Calculated properties

[PBEsol+D3(BJ)] potassium hexafluoroantimonate (KSbF6) (space group Fm-3m), (001) surface plane, 13.6 Å film: surface energy σ = 0.15 J/m²
[r2SCAN+SOC] PdAu4In (space group C2/m), (100) surface, 17.4 Å film: E_vac − EF = 4.96 eV
[r²SCAN] Zn4Cu4Au (space group I4/mmm): electronic density of states near the Fermi level (within about 0.4 eV) = 0.275 states/eV per atom
[r²SCAN] Sr3PbCu2O6 (space group C2) (remark: doubtful): directionally averaged hole effective mass (harmonic mean) = 0.715 m_e, maximum site-projected spin moment = 0.457 μ_B
[GGA-PBEsol] Sn3TiSr (space group P6_3/mmc): incompressibility = 62 GPa
[N12] SnPd2Ca, (001) surface slab, about 11 Å thick (on the ordered crystal's own axes): electronic density of states near the Fermi level (within about 0.2 eV) = 0.397 states/eV per atom
[BEEF-vdW] Sn3Ta2Se10 (space group P-1), Bi at the Sn position (site 1 of 2), 1 in 6 (remark: doubtful: it includes the strain energy of another functional's geometry): energy of substitution = 0.48 eV
[HISS] NiUSr2O6 (space group Fm-3m): computed band-gap energy = 4.17 eV